| Crystal | Case | Method | Remark | C 1s BE (vs. E_vac of the adsorbate-free surface, one-point calibration to experiment) [eV] |
|---|---|---|---|---|
| silicon (100) surface in the 2×1 reconstruction with one fluorine atom bonded to each dimer atom | C atom (in C7H5CoO2; bonded to O and Co, and to Si of the surface) of reacted CoCp(CO)2 (inserted into a surface Si-Si bond), coverage 0.85 per nm² | PBEsol ΔSCF on r2SCAN+rVV10 geometries | its lab check passed, but had no case like this; other products may be lower | 290.89 |